Relaxed structures from a DFT study of these cases, among others:
- the reaction HCl(g) → HCl(surface, split or whole) on diamond(111), with one H on each top C atom, after adsorbing 1.1 HCl per nm²
- the removal of one surface atom as CCl(g) on diamond(111), with one H on each top C atom, after adsorbing 1.1 HCl per nm²
- the removal of one surface atom as CH(g) on diamond(111), with one H on each top C atom
- the reaction HCl(g) → HCl(surface, split or whole) on diamond(111), with one H on each top C atom, after adsorbing 2.3 HCl per nm²
- the removal of one surface atom as CCl(g) on diamond(111), with one H on each top C atom, after adsorbing 2.3 HCl per nm²
- the removal of one surface atom as CCl2(g) on diamond(111), with one H on each top C atom, after adsorbing 2.3 HCl per nm²
- the reaction HCl(g) → HCl(surface, split or whole) on diamond(111), with one H on each top C atom, after adsorbing 3.4 HCl per nm²
- the removal of one surface atom as CH2(g) on diamond(111), with one H on each top C atom, after adsorbing 3.4 HCl per nm²

They can include metastable forms and reference structures, such as a clean host or a free molecule. Learned potentials proposed many of the starting structures, and made any amorphous part.

The surface at one coverage (C96ClH33), relaxed in r2SCAN+rVV10 with the first 48 atoms held:
130
Lattice="10.0616 0 0 -5.0308 8.7136 0 0 0 26" pbc="T T F"
H 1.258 0.726 2
H 3.773 0.726 2
H 6.288 0.726 2
H 8.804 0.726 2
H 0 2.905 2
H 2.515 2.905 2
H 5.031 2.905 2
H 7.546 2.905 2
H -1.258 5.083 2
H 1.258 5.083 2
H 3.773 5.083 2
H 6.288 5.083 2
H -2.515 7.261 2
H 0 7.261 2
H 2.515 7.261 2
H 5.031 7.261 2
C 1.258 0.726 3.101
C 3.773 0.726 3.101
C 6.288 0.726 3.101
C 8.804 0.726 3.101
C 0 2.905 3.101
C 2.515 2.905 3.101
C 5.031 2.905 3.101
C 7.546 2.905 3.101
C -1.258 5.083 3.101
C 1.258 5.083 3.101
C 3.773 5.083 3.101
C 6.288 5.083 3.101
C -2.515 7.261 3.101
C 0 7.261 3.101
C 2.515 7.261 3.101
C 5.031 7.261 3.101
C 0 0 3.615
C 2.515 0 3.615
C 5.031 0 3.615
C 7.546 0 3.615
C -1.258 2.178 3.615
C 1.258 2.178 3.615
C 3.773 2.178 3.615
C 6.288 2.178 3.615
C -2.515 4.357 3.615
C 0 4.357 3.615
C 2.515 4.357 3.615
C 5.031 4.357 3.615
C -3.773 6.535 3.615
C -1.258 6.535 3.615
C 1.258 6.535 3.615
C 3.773 6.535 3.615
C 0.001 0.001 5.137
C 7.546 0.001 5.137
C 3.773 6.534 5.14
C 1.254 2.175 5.161
C 3.773 2.178 5.159
C 6.292 2.175 5.161
C 8.804 2.174 5.164
C -2.516 4.357 5.155
C 0 4.357 5.155
C 2.516 4.361 5.164
C 5.03 4.361 5.164
C -1.258 6.536 5.153
C 1.261 6.537 5.167
C 6.285 6.538 5.167
C -2.52 8.712 5.16
C 0.004 8.712 5.16
C 3.773 7.988 5.555
C -0.01 1.44 5.682
C 7.556 1.44 5.682
C 2.513 1.45 5.669
C 5.033 1.45 5.669
C -1.258 3.63 5.669
C 1.258 3.63 5.666
C 3.773 3.636 5.673
C 6.288 3.63 5.666
C -2.516 5.81 5.668
C 0 5.81 5.668
C 2.524 5.821 5.685
C 5.022 5.821 5.685
C -3.788 7.986 5.681
C -1.258 7.989 5.663
C 1.273 7.986 5.681
H 3.773 7.99 6.6
C -0.003 1.439 7.248
C 7.549 1.439 7.248
C 2.515 1.451 7.213
C 5.031 1.451 7.213
C -1.258 3.631 7.215
C 1.258 3.629 7.204
C 3.773 3.623 7.233
C 6.288 3.629 7.204
C -2.515 5.81 7.211
C -0.001 5.81 7.212
C -3.785 7.994 7.244
C -1.258 7.99 7.202
C 1.27 7.994 7.244
C 2.52 5.821 7.265
C 5.026 5.821 7.265
C 1.264 0.73 7.72
C 3.773 0.726 7.698
C 6.282 0.73 7.72
C 0.008 2.91 7.698
C 2.509 2.898 7.703
C 5.037 2.898 7.703
C 7.538 2.91 7.699
C -1.258 5.084 7.7
C 1.249 5.072 7.703
C 3.773 5.077 7.716
C 6.297 5.072 7.703
C -2.506 7.266 7.696
C -0.01 7.266 7.696
C 8.804 0.822 7.922
C 2.431 7.224 7.925
C 5.115 7.224 7.925
C 3.773 7.992 8.28
H 1.284 0.739 8.825
H 3.773 0.721 8.802
H 6.262 0.739 8.825
H 0.023 2.93 8.801
H 2.497 2.888 8.802
H 5.049 2.888 8.802
H 7.523 2.93 8.801
H -1.258 5.086 8.804
H 1.227 5.052 8.802
H 6.319 5.052 8.802
H -2.483 7.269 8.799
H -0.032 7.269 8.799
H 8.804 1.283 8.918
H 2.029 7.005 8.919
H 5.517 7.005 8.919
H 3.773 7.982 9.371
Cl 3.773 5.051 9.599

The surface at one coverage (C96Cl2H34), relaxed in r2SCAN+rVV10 with the first 48 atoms held:
132
Lattice="10.0616 0 0 -5.0308 8.7136 0 0 0 26" pbc="T T F"
H 1.258 0.726 2
H 3.773 0.726 2
H 6.288 0.726 2
H 8.804 0.726 2
H 0 2.905 2
H 2.515 2.905 2
H 5.031 2.905 2
H 7.546 2.905 2
H -1.258 5.083 2
H 1.258 5.083 2
H 3.773 5.083 2
H 6.288 5.083 2
H -2.515 7.261 2
H 0 7.261 2
H 2.515 7.261 2
H 5.031 7.261 2
C 1.258 0.726 3.101
C 3.773 0.726 3.101
C 6.288 0.726 3.101
C 8.804 0.726 3.101
C 0 2.905 3.101
C 2.515 2.905 3.101
C 5.031 2.905 3.101
C 7.546 2.905 3.101
C -1.258 5.083 3.101
C 1.258 5.083 3.101
C 3.773 5.083 3.101
C 6.288 5.083 3.101
C -2.515 7.261 3.101
C 0 7.261 3.101
C 2.515 7.261 3.101
C 5.031 7.261 3.101
C 0 0 3.615
C 2.515 0 3.615
C 5.031 0 3.615
C 7.546 0 3.615
C -1.258 2.178 3.615
C 1.258 2.178 3.615
C 3.773 2.178 3.615
C 6.288 2.178 3.615
C -2.515 4.357 3.615
C 0 4.357 3.615
C 2.515 4.357 3.615
C 5.031 4.357 3.615
C -3.773 6.535 3.615
C -1.258 6.535 3.615
C 1.258 6.535 3.615
C 3.773 6.535 3.615
C 3.779 2.185 5.136
C 6.291 2.183 5.149
C 5.033 4.36 5.146
C 3.769 6.539 5.148
C 0 -0.001 5.162
C 5.021 0.004 5.17
C 7.54 0.003 5.156
C -1.249 2.174 5.164
C 1.265 2.174 5.16
C 0.007 4.349 5.174
C 2.513 4.359 5.155
C 7.547 4.35 5.158
C -3.773 6.537 5.152
C -1.262 6.529 5.155
C 1.251 6.538 5.156
C -2.518 8.71 5.157
C 2.532 1.454 5.603
C 3.77 3.64 5.648
C 5.032 5.812 5.649
C 0.016 1.442 5.692
C 5.031 1.471 5.665
C 7.546 1.456 5.664
C -1.251 3.622 5.677
C 1.278 3.617 5.697
C 6.285 3.631 5.677
C -2.52 5.797 5.664
C -0.002 5.809 5.675
C 2.507 5.816 5.661
C -3.778 7.993 5.682
C -1.273 7.979 5.68
C 1.242 7.991 5.671
C 3.766 7.989 5.664
H 2.564 1.479 6.674
C 7.539 1.455 7.204
C 5.087 1.552 7.19
C -1.246 3.616 7.224
C 3.799 3.685 7.164
C -2.534 5.768 7.205
C -0.005 5.795 7.237
C 2.507 5.826 7.2
C 5.029 5.815 7.176
C -3.802 7.947 7.24
C -1.326 7.866 7.227
C 1.232 8.004 7.225
C 3.754 7.986 7.206
C -0.005 1.429 7.261
C 1.28 3.616 7.283
C 6.29 3.647 7.251
H 4.192 1.177 7.612
H 3.58 0.091 7.705
C 8.771 0.726 7.698
C 6.282 0.756 7.698
C 0.009 2.883 7.747
C 7.551 2.902 7.714
C 5.027 2.957 7.729
C -1.267 5.06 7.709
C 1.259 5.096 7.723
C 3.787 5.131 7.656
C 6.28 5.082 7.695
C -2.563 7.174 7.707
C 5.003 7.228 7.681
C -0.026 7.251 7.704
C 2.498 7.272 7.699
C 1.09 0.581 7.927
C 2.603 3.157 7.89
H 2.021 1.093 8.069
H 8.742 0.721 8.8
H 6.305 0.753 8.794
H -0.029 2.892 8.845
H 7.567 2.883 8.818
H -1.28 5.058 8.809
H 1.268 5.118 8.821
H 3.796 5.136 8.752
H 6.277 5.127 8.797
H -2.559 7.17 8.806
H 4.994 7.193 8.783
H 2.516 7.265 8.798
H 0.756 0.386 8.953
C 3.07 2.801 9.099
C 4.59 2.843 9.222
Cl -0.047 7.321 9.565
H 4.967 1.948 9.72
H 4.893 3.696 9.84
Cl 2.156 2.431 10.52

The surface at one coverage (C96Cl3H35), relaxed in r2SCAN+rVV10 with the first 48 atoms held:
134
Lattice="10.0616 0 0 -5.0308 8.7136 0 0 0 26" pbc="T T F"
H 1.258 0.726 2
H 3.773 0.726 2
H 6.288 0.726 2
H 8.804 0.726 2
H 0 2.905 2
H 2.515 2.905 2
H 5.031 2.905 2
H 7.546 2.905 2
H -1.258 5.083 2
H 1.258 5.083 2
H 3.773 5.083 2
H 6.288 5.083 2
H -2.515 7.261 2
H 0 7.261 2
H 2.515 7.261 2
H 5.031 7.261 2
C 1.258 0.726 3.101
C 3.773 0.726 3.101
C 6.288 0.726 3.101
C 8.804 0.726 3.101
C 0 2.905 3.101
C 2.515 2.905 3.101
C 5.031 2.905 3.101
C 7.546 2.905 3.101
C -1.258 5.083 3.101
C 1.258 5.083 3.101
C 3.773 5.083 3.101
C 6.288 5.083 3.101
C -2.515 7.261 3.101
C 0 7.261 3.101
C 2.515 7.261 3.101
C 5.031 7.261 3.101
C 0 0 3.615
C 2.515 0 3.615
C 5.031 0 3.615
C 7.546 0 3.615
C -1.258 2.178 3.615
C 1.258 2.178 3.615
C 3.773 2.178 3.615
C 6.288 2.178 3.615
C -2.515 4.357 3.615
C 0 4.357 3.615
C 2.515 4.357 3.615
C 5.031 4.357 3.615
C -3.773 6.535 3.615
C -1.258 6.535 3.615
C 1.258 6.535 3.615
C 3.773 6.535 3.615
C 10.06 0 5.15
C 1.257 2.18 5.15
C -1.259 6.535 5.15
C 1.257 6.535 5.149
C 2.511 0.002 5.166
C 5.03 0.001 5.154
C 7.548 0.001 5.163
C -1.255 2.177 5.155
C 3.769 2.178 5.16
C 6.294 2.177 5.159
C -2.511 4.353 5.158
C 0 4.356 5.161
C 2.513 4.354 5.155
C 5.032 4.356 5.155
C -3.775 6.539 5.156
C 3.774 6.538 5.152
C 0.006 1.449 5.599
C 2.518 5.808 5.65
C 2.502 1.449 5.687
C 7.558 1.446 5.685
C 5.031 1.46 5.66
C -1.246 3.625 5.683
C 1.249 3.629 5.679
C 3.776 3.629 5.668
C 6.29 3.626 5.671
C -2.518 5.808 5.654
C -0.001 5.815 5.664
C 5.031 5.81 5.665
C -3.778 8 5.685
C -1.256 7.986 5.665
C 1.252 7.984 5.664
C 3.771 7.995 5.68
H 0.027 1.437 6.664
C 7.531 1.442 7.244
C 2.523 1.459 7.25
C 5.03 1.452 7.2
C 3.771 3.636 7.222
C 6.299 3.632 7.231
C -1.257 3.652 7.24
C 1.268 3.672 7.233
C -2.521 5.808 7.179
C -0.001 5.812 7.222
C 2.518 5.808 7.174
C 5.031 5.806 7.205
C -3.776 7.975 7.249
C -1.261 7.987 7.221
C 1.255 7.985 7.218
C 3.745 7.956 7.238
C 3.802 0.735 7.697
C 6.26 0.734 7.691
C 2.512 2.922 7.72
C 5.033 2.907 7.693
C 7.559 2.901 7.727
C -1.289 5.106 7.685
C 1.293 5.114 7.68
C 3.771 5.091 7.689
C 6.291 5.089 7.695
C -2.512 7.224 7.69
C 2.506 7.215 7.68
C 5.018 7.246 7.718
C -0.004 7.262 7.68
C 8.581 0.575 7.92
C 0.017 3.176 7.918
C 1.524 0.571 7.956
H -0.549 1.023 8.101
H 0.093 2.146 8.104
H 3.819 0.742 8.786
H 6.238 0.742 8.783
H 7.558 2.914 8.826
H 2.53 2.962 8.812
H -1.324 5.113 8.781
H 1.329 5.124 8.776
H 3.749 5.11 8.787
H 6.311 5.112 8.791
H -2.524 7.196 8.782
H 2.513 7.179 8.776
H 5.005 7.197 8.815
H 8.227 0.376 8.941
H 0.012 3.588 8.937
C 1.318 0.691 9.272
Cl 5.027 2.9 9.556
Cl 0.014 7.276 9.576
H 1.681 1.54 9.836
H -4.268 8.671 9.84
H -1.764 6.467 10.775
Cl -2.763 5.925 11.396

The surface at one coverage (C96Cl4H36), relaxed in r2SCAN+rVV10 with the first 48 atoms held:
136
Lattice="10.0616 0 0 -5.0308 8.7136 0 0 0 26" pbc="T T F"
H 1.258 0.726 2
H 3.773 0.726 2
H 6.288 0.726 2
H 8.804 0.726 2
H 0 2.905 2
H 2.515 2.905 2
H 5.031 2.905 2
H 7.546 2.905 2
H -1.258 5.083 2
H 1.258 5.083 2
H 3.773 5.083 2
H 6.288 5.083 2
H -2.515 7.261 2
H 0 7.261 2
H 2.515 7.261 2
H 5.031 7.261 2
C 1.258 0.726 3.101
C 3.773 0.726 3.101
C 6.288 0.726 3.101
C 8.804 0.726 3.101
C 0 2.905 3.101
C 2.515 2.905 3.101
C 5.031 2.905 3.101
C 7.546 2.905 3.101
C -1.258 5.083 3.101
C 1.258 5.083 3.101
C 3.773 5.083 3.101
C 6.288 5.083 3.101
C -2.515 7.261 3.101
C 0 7.261 3.101
C 2.515 7.261 3.101
C 5.031 7.261 3.101
C 0 0 3.615
C 2.515 0 3.615
C 5.031 0 3.615
C 7.546 0 3.615
C -1.258 2.178 3.615
C 1.258 2.178 3.615
C 3.773 2.178 3.615
C 6.288 2.178 3.615
C -2.515 4.357 3.615
C 0 4.357 3.615
C 2.515 4.357 3.615
C 5.031 4.357 3.615
C -3.773 6.535 3.615
C -1.258 6.535 3.615
C 1.258 6.535 3.615
C 3.773 6.535 3.615
C 3.777 2.184 5.142
C 6.291 2.182 5.147
C -2.511 4.355 5.145
C -1.262 6.532 5.147
C 5.021 0.004 5.171
C 7.54 0.001 5.159
C -1.25 2.174 5.162
C 1.265 2.174 5.156
C 0.007 4.352 5.165
C 2.515 4.357 5.166
C 5.029 4.357 5.156
C -3.774 6.536 5.151
C 1.252 6.538 5.155
C 3.768 6.537 5.151
C -2.518 8.711 5.154
C 5.031 8.712 5.164
C 2.531 1.455 5.603
C 0.017 1.442 5.687
C 5.028 1.468 5.67
C 7.545 1.458 5.667
C -1.255 3.624 5.667
C 1.275 3.619 5.69
C 3.764 3.63 5.681
C 6.3 3.635 5.656
C -2.518 5.802 5.658
C -0.004 5.808 5.663
C 2.51 5.817 5.669
C 5.028 5.809 5.653
C -3.778 7.991 5.68
C -1.274 7.981 5.677
C 1.249 7.99 5.673
C 3.763 7.986 5.669
H 2.563 1.481 6.674
C 0 1.432 7.247
C 7.54 1.45 7.22
C 5.093 1.555 7.198
C -1.242 3.626 7.221
C 3.797 3.658 7.247
C 6.308 3.662 7.202
C -2.53 5.779 7.199
C -0.01 5.808 7.199
C 2.505 5.819 7.227
C 5.027 5.807 7.179
C -3.801 7.944 7.234
C -1.318 7.876 7.212
C 1.223 8.002 7.227
C 3.759 7.986 7.223
C 1.268 3.628 7.256
H 3.588 0.105 7.68
C 6.272 0.749 7.708
C 8.782 0.729 7.704
H 4.196 1.218 7.659
C 0.008 2.891 7.723
C 7.554 2.911 7.688
C 5.086 2.966 7.688
C -1.259 5.077 7.694
C 1.232 5.104 7.705
C 3.792 5.12 7.696
C 6.286 5.087 7.68
C -2.553 7.185 7.701
C -0.032 7.247 7.708
C 5.011 7.222 7.687
C 2.491 7.274 7.7
C 1.094 0.578 7.913
H 2.035 1.069 8.049
C 2.557 3.185 7.956
H 6.266 0.748 8.8
H 8.772 0.728 8.796
H -0.056 2.911 8.813
H 5.141 2.945 8.77
H -1.252 5.094 8.793
H 1.211 5.112 8.799
H 3.823 5.136 8.79
H 6.271 5.098 8.779
H -2.541 7.178 8.804
H -0.034 7.238 8.804
H 5.02 7.194 8.784
H 0.764 0.394 8.941
C 2.47 2.87 9.269
H 1.472 2.683 9.643
Cl 7.541 2.912 9.559
Cl 2.497 7.277 9.564
H 4.378 3.273 10.297
C 3.453 2.711 10.353
Cl 4.027 0.933 10.516
H 1.992 0.387 11.304
H 2.981 2.892 11.315
Cl 0.748 0.359 11.68

The surface at one coverage (C96Cl6H38), relaxed in r2SCAN+rVV10 with the first 48 atoms held:
140
Lattice="10.0616 0 0 -5.0308 8.7136 0 0 0 26" pbc="T T F"
H 1.258 0.726 2
H 3.773 0.726 2
H 6.288 0.726 2
H 8.804 0.726 2
H 0 2.905 2
H 2.515 2.905 2
H 5.031 2.905 2
H 7.546 2.905 2
H -1.258 5.083 2
H 1.258 5.083 2
H 3.773 5.083 2
H 6.288 5.083 2
H -2.515 7.261 2
H 0 7.261 2
H 2.515 7.261 2
H 5.031 7.261 2
C 1.258 0.726 3.101
C 3.773 0.726 3.101
C 6.288 0.726 3.101
C 8.804 0.726 3.101
C 0 2.905 3.101
C 2.515 2.905 3.101
C 5.031 2.905 3.101
C 7.546 2.905 3.101
C -1.258 5.083 3.101
C 1.258 5.083 3.101
C 3.773 5.083 3.101
C 6.288 5.083 3.101
C -2.515 7.261 3.101
C 0 7.261 3.101
C 2.515 7.261 3.101
C 5.031 7.261 3.101
C 0 0 3.615
C 2.515 0 3.615
C 5.031 0 3.615
C 7.546 0 3.615
C -1.258 2.178 3.615
C 1.258 2.178 3.615
C 3.773 2.178 3.615
C 6.288 2.178 3.615
C -2.515 4.357 3.615
C 0 4.357 3.615
C 2.515 4.357 3.615
C 5.031 4.357 3.615
C -3.773 6.535 3.615
C -1.258 6.535 3.615
C 1.258 6.535 3.615
C 3.773 6.535 3.615
C 0.003 0.001 5.156
C 5.035 0.003 5.155
C -1.253 2.181 5.152
C 1.256 2.177 5.158
C 3.778 2.181 5.153
C 6.288 2.179 5.159
C -2.511 4.36 5.153
C -0.002 4.356 5.158
C 2.519 4.359 5.152
C 5.029 4.357 5.16
C -3.77 6.537 5.156
C -1.259 6.535 5.162
C 1.261 6.538 5.153
C 3.77 6.533 5.159
C -2.516 8.712 5.16
C 2.514 8.712 5.159
C 0 1.452 5.637
C 5.033 1.454 5.637
C -1.257 3.631 5.636
C 3.774 3.631 5.636
C -2.515 5.81 5.638
C 2.515 5.809 5.635
C -3.772 7.988 5.637
C 1.259 7.988 5.636
C 2.511 1.449 5.682
C 7.545 1.45 5.681
C 1.252 3.628 5.681
C 6.285 3.632 5.683
C -0.005 5.806 5.685
C 5.023 5.806 5.688
C -1.262 7.984 5.692
C 3.766 7.982 5.688
H 0 1.455 6.729
H 5.033 1.455 6.728
H -1.255 3.631 6.728
H 3.775 3.632 6.727
H -2.513 5.809 6.73
H 2.517 5.81 6.725
H -3.769 7.99 6.728
H 1.261 7.987 6.727
C 2.526 1.459 7.193
C 7.555 1.455 7.19
C 1.266 3.636 7.19
C 6.294 3.639 7.196
C 0.009 5.813 7.199
C 5.029 5.821 7.207
C -1.246 7.993 7.21
C 3.776 7.978 7.206
C 3.175 0.397 7.892
C 8.167 0.381 7.89
C 6.932 2.549 7.878
C 1.918 2.566 7.875
C 0.664 4.732 7.882
C 5.681 4.714 7.896
C -0.588 6.904 7.897
C 4.446 6.923 7.879
C 8.096 0.377 9.317
C 3.216 0.462 9.325
C 6.931 2.543 9.304
C 1.967 2.6 9.309
C 0.722 4.74 9.322
C 5.677 4.659 9.328
C -0.52 6.917 9.334
C 4.648 7.058 9.377
H 5.587 7.619 9.519
C 7.518 1.44 9.981
C 2.635 1.527 9.981
C 6.29 3.613 9.985
C 1.367 3.682 9.986
C 4.819 5.684 10.04
C 0.114 5.872 9.976
C 3.498 7.839 10.039
H 2.625 7.168 10.069
C -1.115 8.078 10.105
H 3.824 5.246 10.198
H -0.316 8.534 10.704
H -1.808 7.677 10.856
H 7.476 1.423 11.066
H 2.676 1.562 11.065
H 6.285 3.59 11.068
H 1.403 3.69 11.069
H 3.751 8.072 11.074
Cl 0.222 5.934 11.716
Cl 5.43 5.97 11.746
Cl 0.34 1.063 12.809
H 4.113 4.662 12.76
H -0.446 2.071 13.019
Cl 5.394 1.067 13.302
H 4.567 2.08 13.292
Cl 3.258 3.822 13.3
Cl 7.922 3.567 13.504
H 7.066 2.593 13.594
